Calculated properties

InAs (Immm) by PBE+D4 → E_form -0.07 eV/atom; vs lab value: InAs (F-43m): formation enthalpy = -58.6 kJ/mol (298 K)